La2Rh2Zn15 [R-3m], (01-12) surface
functional: r²SCAN
surface energy σ: 1.17 J/m2

trigonal Y2Bi2As2Se3(0001) [P-3m1, trigonal]
functional: r2SCAN+D4
surface energy σ: 0.12 J/m2

A15 Mo3Pt [Pm-3n], (211) surface
functional: r²SCAN
surface energy σ: 2.82 J/m2

hexagonal SrCoOS(11-21) [P6_3mc, hexagonal]
functional: r2SCAN+rVV10
remark: may be polar
surface energy σ: 1.03 J/m2